Formula	System	Theory	Remark	Transition level above valence band of amorphous InGaZnO4 (-1/-2) [eV]	Transition level below conduction band of amorphous InGaZnO4 (-1/-2) [eV]	Transition level above valence band of amorphous SiO2 (-1/-2) [eV]	Transition level below conduction band of amorphous SiO2 (-1/-2) [eV]
interstitial O near the a-SiO2/a-InGaZnO4 interface	in a-InGaZnO4, 5.7 Å from interface 1, bonded to 1 In, 1 O and 1 Zn for q = +2, to 2 Ga, 1 In and 1 Zn for q = -2	HSE06 hybrid DFT	one site in one model; a metastable level; includes a wider rearrangement of the stack; the defect moves or rebonds away from this site; not converged with the cell's size; its depth differs with its charge; this method missed its lab check	1.44	1.18	2.62	4.85